DFT results

Within PBEsol, Ti3InN (space group Pm-3m) is found to have an atomic volume of 14.3 A^3/atom.
monoclinic CdZn3Se3Te (space group Cm) (uniaxial strain ε = -1.5% along [001]) was studied in HSE06, where its theoretical VBM–CBM gap equals 1.35 eV.
Within r²SCAN-L, cubic Ta5Mo3 (space group Im-3m) is found to have a theoretical VBM–CBM gap of 0.00 eV.
tetragonal HfIr2Si2 (space group I4/mmm) was studied in MACE-MPA-0 (machine-learned potential), where its lowest Γ-point phonon frequency excluding acoustic modes (imaginary reported as negative) equals 20.47 1/cm.
triclinic ZnTiF6 (space group P-1) was studied in CHGNet 0.3.0 (machine-learned potential), where its atomic volume equals 14.4 A^3/atom.
Within HSE06, monoclinic K4H2ClBr (space group P2/m) (at p = 6 GPa) is found to have a theoretical lowest direct bandgap of 5.419 eV.
Within r²SCAN+SOC, rhombohedral SrIrCuZn (space group R3m) (uniaxial strain ε = -1.5% along [1-100]) is found to have a near-Fermi-level density of states (DOS, window half-width ≈ 0.2 eV) of 0.422 states/eV per atom, an average Fermi velocity of 4.741 10⁵ m/s, an E_strain of 2.185 meV per atom and a σ_uniaxial (tensile > 0) of -2.183 GPa.
Within r²SCAN+D4, rhombohedral Mg2Cd3S3Te2 (space group R3m) is found to have a theoretical lowest direct bandgap of 0.643 eV.
Within r2SCAN, tetragonal Sc2CoIn (space group P4/mmm) ((100) biaxial strain, ε = -0.5%) is found to have a c lattice constant of 7.069 Å, a mass per unit volume of 5.773 g cm⁻³, a nearest-neighbor distance averaged over all atoms of 2.841 Å, a shortest bond length from Sc to its first coordination sphere of 2.760 Å, a largest Sc–ligand distance in the first coordination shell of 3.290 Å and an out-of-plane strain ε_⊥ for the (100) orientation of 0.366 %.
Within PBEsol, monoclinic NaRb2N (space group C2) is found to have an atomic volume of 29.2 A^3/atom.
Within LDA, W3SSe5 (space group P3m1) is found to have a near-Fermi-level density of states (DOS, window half-width ≈ 0.2 eV) of 0.334 states/eV per atom.
Within AM05, hexagonal Ga5Si (space group P-62m) is found to have an atomic volume of 17.1 A^3/atom.
rhombohedral SrNiZnGa (space group R3m) (using the SrAgZnGa cell parameters) was studied in PBEsol, where its near-Fermi-level density of states (DOS, window half-width ≈ 0.2 eV) equals 0.595 states/eV per atom and its average Fermi velocity equals 4.655 10⁵ m/s.
hexagonal Ti3Si5 (space group P-62m) (using the Sc3Si5 cell parameters) was studied in LAK, where its near-Fermi-level density of states (DOS, window half-width ≈ 0.2 eV) equals 0.716 states/eV per atom.
Within PBEsol, monoclinic Rb2CAs2 (space group C2/m) is found to have a static k value of 7.6.
tetragonal AlLaZnIn2 (space group I-4m2) (using the MgLaZnIn2 cell parameters) was studied in r2SCAN, where its nearest-neighbor distance averaged over all atoms equals 2.915 Å and its mean distance between the aluminum site and the 4 closest atoms equals 2.767 Å.